Simulation summary

IrV$_2$O$_6$ (P4$_2$/mnm), wavelength: 633, thickness: 10 | r2SCAN | planar-surface α$_s$: 64 % | daylight transmittance at a film thickness of 10 nm: 50 % | width of the energy window where the principal components of Re ε differ in sign: 0.00 eV | reflectance difference between polarizations at 633 nm: 14 points